Computed values

Task: estimate the DFT (LDA) result for Ca1 Na1 Sb1 (F-43m, No. 216).
Answer: volume 31.1 Å³ per atom

Q: What does DFT (PBEsol) give for As1 Ga4 N2 P1 (I-4, No. 82)?
A: The volume is 15.6 Å³ per atom.

Q: What does hybrid DFT (HSE06) give for Hf3 Rh4 Sb4 Ti1 (P-43m, No. 215)?
A: The volume is 19.9 Å³ per atom.

Q: What does vdW-DF-cx give for Ti2VC (P63/mmc)?
A: The volume is 13.0 Å³ per atom.